{"formula": "parallel bilayer of WSi2N4 in AbBcBbA AbBcBbA stacking", "case": "layers pressed together at 2 GPa, registry given from bottom to top, anions as capital letters", "xc": "LDA", "remark": "not checked against measurements", "energy (enthalpy) relative to AbBcBbA BcCaCcB stacking [meV per unit cell]": 90.05, "vdW gap d_vdW (atomic plane to atomic plane) [angstrom]": 3.287}